Computed values

We ran r2SCAN on Lu3ScC3 [Cc] and found that its formation enthalpy is -0.59 eV atom⁻¹.

We ran MS1 on ordered Ta0.25Nb0.75Co3 [Im-3m] (remark: doubtful: it includes the strain energy of another functional's geometry) and found that its formation enthalpy is -0.20 eV atom⁻¹.

When Ti3Nb3Ge2Si [P-62m] is calculated with HSE06 (remark: doubtful: it includes the strain energy of another functional's geometry), the formation enthalpy is -0.72 eV atom⁻¹.

We ran rev-vdW-DF2 on ordered Al0.625In0.125Ga0.25Te0.5Se0.5 [Pm] and found that its formation enthalpy is -0.47 eV atom⁻¹.